Computed values

Calculations on the Zr₃Si(1 1 0) surface (No. 86) (outermost layer 2 Zr, subsurface ZrSi) with r²SCAN yield an isotropic part of the surface stress tensor (positive for tension) of 1.1 N/m. Calculations on a (1 0 -1)-oriented surface of lanthanum diselenide (LaSe₂) (No. 14) (outermost layer La, subsurface Se) with r2SCAN+rVV10 yield an isotropic part of the surface stress tensor (positive for tension) of 0.3 N/m.